DFT results

D019 MoCo3 | BEEF-vdW | density of electronic states g(E) within roughly 0.4 eV on either side of the Fermi level 0.889 states/eV per atom | spin polarization near the Fermi level -3.39 % | highest spin moment of any atom 0.392 Bohr magnetons
HfZr2CN2(001) slab (space group I4/mmm, tetragonal), 13.8 Å thick film | MS0 (remark: doubtful) | work function φ 2.02 eV
Al3As2Sb (space group P63mc), (10-10) surface, 3.6 Å film | LDA | ionization potential (IP) 5.24 eV
SrPd2SnP (space group Fmm2) | optB88-vdW | density of electronic states g(E) within roughly 0.4 eV on either side of the Fermi level 0.449 states/eV per atom
Mg2Zn2SiGeO8 (space group Cm, monoclinic) | r²SCAN | E_form -2.25 eV/atom
Pb3Cd2S5 (space group C2/m, monoclinic), neutral antisite Cd on the Pb sublattice (Cd_Pb) (site 2 of 2), relative to the pure elements, supercell of 30 atoms | GGA-PBEsol | E_form 0.08 eV
BaTaRuAs2 (space group I-4m2, tetragonal), Si at the As position (Si_As), 1-in-10 replacement | MS0 | density of electronic states g(E) within roughly 0.4 eV on either side of the Fermi level 0.450 states/eV per atom
LuFe4Ge2 (space group P4_2/mnm, tetragonal) | HSE06 | theoretical Eg 0.00 eV
Co6SiGe2 (space group P-62m, hexagonal), As at the Ge position (As_Ge), 1-in-6 replacement | MS-PBEl (remark: doubtful: it includes the strain energy of another functional's geometry) | ΔE_sub -0.03 eV
BaW4O12 (space group Im-3m), N substituting for O, 1 in 24 | r²SCAN | density of electronic states g(E) within roughly 0.4 eV on either side of the Fermi level 0.140 states/eV per atom
Y12In3Al (space group P4/mmm) | r²SCAN | lattice constant a 4.842 Å | c lattice constant 19.38 Å
NbMoAl2 (space group P4mm) | HISS | bulk modulus B 165 GPa
Sc3RhGaAl2SnGe (space group Pm, monoclinic) | HSE06 | density of electronic states g(E) within roughly 0.4 eV on either side of the Fermi level 0.264 states/eV per atom | alloy formation enthalpy from the Amm2 parent compounds Sc3RhGaAl2Ge2 and Sc3RhGaAl2Sn2 9.433 meV per atom
HfFe2B2 (space group I4/mmm) | r²SCAN | lattice constant a 3.367 Å | c lattice constant 9.166 Å
aragonite CaCO3(001) slab, 4.0 Å thick film | HSE06 | specific surface energy 0.57 J m-2; vs lab value: CaCO3 (R-3c): surface energy 0.23 J/m² (single crystal, solid-vapour)
MgZr3N (space group Pm-3m, cubic), neutral antisite Mg on the Zr sublattice (Mg_Zr), 35-atom supercell | BEEF-vdW | density of electronic states g(E) within roughly 0.4 eV on either side of the Fermi level 0.581 states/eV per atom